DFT results

Formula & Symmetry & System & Theory & Remark & Result \\
\hline
zinc-blende InP & F-43m & Zr on In's site next to a vacancy of In, in the lowest form on its migration path & HSE06 & the same calculation in r2SCAN missed its lab check & lowest principal value of the elastic dipole (positive if it expands the crystal) (charge -2, Fermi level at the valence band top) -7.7 eV; middle principal value of the elastic dipole (positive if it expands the crystal) (charge -2, Fermi level at the valence band top) -6.9 eV; highest principal value of the elastic dipole (positive if it expands the crystal) (charge -2, Fermi level at the valence band top) -6.2 eV \\
Zn0.67Mg0.33O with 16.7% cation-site Ca doping in the layered-hexagonal (h-BN-type) phase, layers held planar & - & σ = 0, single SQS configuration, Zn24Mg16Ca8O48 & HSE06 on r2SCAN+rVV10 geometries & not checked against measurements & energy relative to the wurtzite phase 36.5 meV per formula unit \\
reaction Ni(dmap)2* → Ni(dmap)* + dmap* on Ni/Si-terminated NiSi(111) precovered with 10.4 O per nm² & - & 1.54 nm² cell, dmap: 1-dimethylamino-2-propoxide & r2SCAN+rVV10//rev-vdW-DF2 & the same calculation in rev-vdW-DF2 missed its lab check on clean surfaces' barriers; the surface itself rearranges; the layer rearranges into a lower form than its reference; an adsorbed state may be short-lived; the layer has a lower arrangement that the search missed; the barrier may be far too high, as the path may not begin at the reactant's lowest pose; counts from the reactant's rearranged layer; the top may be too high, as its layer is in a higher form than the reactant's; may include a further rebuilding of the surface; a lower path may have been missed & activation barrier from the adsorbed reactant 1.82 eV \\
zinc-blende GaAs & F-43m & Cu on Ga's site next to interstitial Li, charge -1, atom: As with 1 Cu at 2.42 Å, 3 Ga at 2.43 to 2.46 Å and 1 Li at 2.69 Å, 2.4 Å from the defect & PBEsol ΔSCF on r2SCAN geometries & such values missed their lab check; one k-point can split like atoms by about 0.3 eV & core-level As 3d binding-energy shift (relative to the perfect crystal) -0.49 eV \\
Mo2C & Pbcn & Si on Mo's site & r2SCAN & - & Bader charge of Si 1.41 e; magnetic moment of Si 0 μB; relaxation volume -3.3 Å³; shortest Si-C distance 2.00 Å; shortest Si-Mo distance 2.56 Å \\
amorphous-phase Ga2O3 & - & Ga atom (neighbours O at 1.87, 1.92, 1.94 and 2.09 Å; H at 1.78 Å; nearest metal Ga at 2.91 Å; 1.78 Å from the defect) at an O vacancy holding one H (charge +1; as H on metal; the missing O was bonded to 3 Ga; nearest metals Ga at 1.8 Å, Ga at 2.2 Å, Ga at 2.3 Å, Ga at 3.1 Å and Ga at 3.6 Å) & LAK on r2SCAN geometries & such values missed their lab check; a learned potential made the glass & quadrupole coupling C_Q of ⁷¹Ga -15.3 MHz; field-gradient asymmetry η 0.40 \\
monoclinic-phase (001) HfO2 on top of a-SiO2 & - & O atom (bonded to 2 Si at 1.63 Å with an angle of 135°; 4.0 Å from the defect's centre; 4.5 Å into the amorphous SiO2 from the other interface) at interstitial H (charge +1; 6.7 Å into the amorphous SiO2 from the interface) in a stack & PBEsol ΔSCF on HSE06 geometries & atoms' shifts narrowly missed their lab check; one small model of the interface; includes this model's interface dipole & core-level O 1s binding-energy shift (relative to the mean line inside the monoclinic HfO2 without the defect) 2.65 eV; initial-state part of the O 1s shift (relative to the mean line inside the monoclinic HfO2 without the defect) 1.03 eV; final-state (screening) part of the O 1s shift (relative to the mean line inside the monoclinic HfO2 without the defect) 1.62 eV \\
oxygen vacancy with incorporated sulfur near the interface between amorphous HfO2 and the amorphous InGaZn4O7 beneath it & - & depth in a-HfO2 = 0.2 Å, relative to interface 1 & TASK & one site in one model; shallow levels aren't counted; the passivant doesn't stay bonded at the defect; includes a wider rearrangement of the stack; a more oxidized form may be more stable; its depth differs with its charge & stable charge with the Fermi level at the VBM of amorphous InGaZn4O7 6 e \\
m-hafnium oxide & - & Y–H defect pair (Y_{Hf}–H_{i}), charge +1, spin 1/2, about C1 symmetry, nucleus: Hf with 7 O at 2.04 to 2.23 Å, 2.14 Å from the atom with the most spin & r2SCAN on HSE06 geometries & - & net spin on the atom (in its Voronoi cell) -0.015 electrons \\
MgZnO2 (Pmc21) with Hf replacing 6.25% of the Zn atoms, i.e. 1.3×10²¹ Hf atoms per cm³ & - & ordered-alloy model without spin-orbit coupling, periodic arrangement of neutral dopant atoms, undoped bulk r2SCAN cell dimensions & LAK on r2SCAN geometries & not checked against measurements & theoretical mean energy of the impurity band in the gap (above the valence band edge) 2.91 eV; theoretical bottom of the impurity band in the gap (above the valence band edge) 2.46 eV; theoretical top of the impurity band in the gap (above the valence band edge) 3.02 eV; filling of the impurity band in the gap 100 %; share on Hf of the impurity band in the gap 3 %; share on Hf's neighbors of the impurity band in the gap 2 % \\
homogeneous gas-phase protolytic reaction between Nb(CH3)3Cl2 and N2H4 producing Nb(NH2NH)(CH3)3Cl and HCl & - & - & ωB97X-D3(BJ) & - & reaction entropy at 298 K and 1 bar -32.4 J/(mol K); zero-point contribution to the reaction enthalpy -7.5 kJ/mol \\
amorphous In-Ga-Zn-O (In:Ga:Zn = 10:1:1) & - & O atom (bonded to 3 In and 1 Zn; 3.26 Å from the defect) at an O vacancy holding one H (charge -1; as H on metal; the missing O was bonded to 2 In and 1 Ga; nearest metals In at 1.6 Å, In at 2.1 Å, Ga at 2.4 Å, Zn at 3.6 Å and In at 3.9 Å) & r2SCAN & such values missed their lab check; a learned potential made the glass; it may ionize in a larger cell; metals trap two of the electrons, and in HSE06 such forms are almost never as stable as charge +1 & quadrupole coupling C_Q of ¹⁷O 2.17 MHz; field-gradient asymmetry η 0.76 \\